Computed values

Task: estimate the hybrid DFT (HSE06) result for a neutral In-on-Ta antisite (InTa) in Ta₃In (#223) (supercell of 32 atoms, under tantalum-rich conditions) (remark: doubtful: it includes the strain energy of another functional's geometry).
Answer: energy of formation -0.6 eV

Task: estimate the hybrid DFT (HSE06) result for Mg₆Zn₃HgS₂Te₈ (#8).
Answer: electron effective mass m* 0.22 m₀